DFT results

Task: estimate the PET-OMat-S (machine-learned potential) result for TaFePtPd [I-4m2, tetragonal] (-1% biaxial strain in the (001) plane) (remark: without LO-TO splitting).
Answer: highest Γ-point phonon frequency 186 1/cm

Q: What does LDA give for SnGeSeTe [P4mm]?
A: The cell volume per atom is 26.2 Å³ per atom.

Task: estimate the r2SCAN result for Pt2LiB [P-3m1] (remark: without LO-TO splitting).
Answer: highest Γ-point phonon frequency 465 1/cm

Task: estimate the MACE-MPA-0 (machine-learned potential) result for SiTe2 [Fd-3m].
Answer: cell volume per atom 26.9 Å³ per atom

Q: What does r2SCAN give for MgAu₂SnSSe₃ [Cm, monoclinic]?
A: The hole effective mass (harmonic mean over directions) is 0.158 m_0.

Task: estimate the TM result for RaPH [R3m, rhombohedral].
Answer: cell volume per atom 26.2 Å³ per atom

Task: estimate the MS1 result for CaNiO2 [Cmcm].
Answer: magnetization M 0.00 μ_B/atom

Task: estimate the r²SCAN+rVV10 result for Sb₂Se₃S [Cm, monoclinic] (remark: doubtful: it includes the strain energy of another functional's geometry).
Answer: formation enthalpy -0.26 eV/atom

Task: estimate the r²SCAN0 result for SrZrP₂O₈ [C2/m, monoclinic] (on the lattice of BaZrP2O8).
Answer: theoretical bandgap 7.03 eV

Q: What does MEAM (force field) give for C15 TiCo₂ [Fd-3m, cubic] (+3% biaxial strain in the (110) plane, other dimensions held)?
A: The total energy per atom referenced to zero strain is 27.93 meV atom⁻¹ and the average in-plane normal stress (+ tensile, − compressive) is 11.45 GPa.

Task: estimate the r2SCAN result for MgRhZn [Pm, monoclinic].
Answer: cell volume per atom 14.8 Å³ per atom

Task: estimate the rSCAN result for SrIr₂O₆ [P-31m, trigonal].
Answer: near-Fermi-level density of states (DOS, window half-width ≈ 0.2 eV) 0.539 states/eV per atom, spin polarisation in the vicinity of the Fermi level 45.56 % and maximum spin magnetic moment on a single atom 0.590 μB

Task: estimate the r2SCAN result for LaPdAuAg [R3m, rhombohedral].
Answer: cell length a 4.651 Å, lattice parameter c 14.29 Å, theoretical density 10.24 g/cc and mean nearest-neighbor separation 2.831 Å

Task: estimate the vdW-DF2 result for VReS₃Se [P3m1, trigonal] (remark: doubtful: a missing or small moment may come from starting with too little spin, or none).
Answer: formation enthalpy -0.64 eV/atom

Task: estimate the HSE06 result for Lu2ZnTiO6 [R-3] (remark: doubtful).
Answer: average electron effective mass 1.75 m_0

Q: What does PBEsol give for Fr₃TeSe [P-6, hexagonal]?
A: The bulk modulus B is 13 GPa.